DFT results

[MACE-MPA-0 (machine-learned potential)] SrMgZn2Al2 [P-3m1]: enthalpy of formation = -0.2 eV/atom
[SOGGA11] CaPdGa2Ge [I4mm]: enthalpy of formation = -0.7 eV/atom
[HSE06] Mo3WN8 [P-6m2]: enthalpy of formation = -0.3 eV/atom
[PET-OMat-S (machine-learned potential)] YGa3N4 [R3m]: enthalpy of formation = -0.6 eV/atom
[PBEsol+D3(BJ)] Cu8SF6 [R-3] (remark: doubtful: it includes the strain energy of another functional's geometry): enthalpy of formation = -0.7 eV/atom
[HSE06] EuAgTeF [P4/nmm]: enthalpy of formation = -2.1 eV/atom
[PET-MAD-S 1.6 (machine-learned potential)] MgCd3SeTe3 [P3m1]: enthalpy of formation = -0.7 eV/atom
[r2SCAN+SOC] Ag2CdSiSTe3 [Cm]: enthalpy of formation = -0.3 eV/atom
[PET-MAD-S 1.6 (machine-learned potential)] Ti4Mg3 [P6/mmm]: enthalpy of formation = 0.3 eV/atom
[HSE06] Cu2MgGeSe4 [I-4]: enthalpy of formation = -0.6 eV/atom
[PET-OMat-S (machine-learned potential)] Mg5STe4 [R3m]: enthalpy of formation = -0.9 eV/atom
[BEEF-vdW] Y4Zr2CN5 [C2/m]: enthalpy of formation = -1.5 eV/atom
[LDA] RbIO3 [Pmn21] (remark: doubtful: it includes the strain energy of another functional's geometry): enthalpy of formation = -1.2 eV/atom
[rev-vdW-DF2] K2PtS2 [Cmc21]: enthalpy of formation = -1.0 eV/atom
[HSE06+D3(BJ)] orthorhombic CuGeO3 [Pmma] (remark: not the ground state): enthalpy of formation = -1.3 eV/atom
[PBEsol] Sn4Si3Ge [Cm]: enthalpy of formation = 0.1 eV/atom